Computed values

r2SCAN+rVV10 predicts that Nb2O5 (100) (B-type pentoxide structure) covered by Fe (110) has a vertical distance across the interface of 1.59 Å.